We ran r2SCAN+rVV10 on the (101) surface of Hf4NiSn (P4/mcc) (4.2 Å film) and found that its work function is 4.10 eV. We ran HISS on monoclinic V5Pd(010) (#12) (9.1-Å-thick slab) and found that its work function is 3.65 eV. When hexagonal ScAuIn(10-10) (#194) (16.5-Å-thick slab) is calculated with HSE06, the work function is 2.99 eV. We ran r2SCAN on tetragonal V4W3(001) (#139) (10.6-Å-thick slab) and found that its work function is 4.22 eV. When orthorhombic Pt2PdB(100) (#63) (8.4-Å-thick slab) is calculated with PBEsol, the work function is 5.32 eV. We ran r2SCAN on the (11-20) surface of NiAgCu2 (R3m) (6.6 Å film) (remark: doubtful) and found that its work function is 4.33 eV. We ran PBEsol on hexagonal Y3RhGa3Si2(10-10) (#189) (17.7-Å-thick slab) and found that its work function is 3.20 eV. When a (110)-oriented film of MnAu8Cu2 (slab thickness of about 8 Å, indexed in the ordered cell, Au atoms nearest the surface replaced with Ag) is calculated with PBEsol, the work function is 4.59 eV.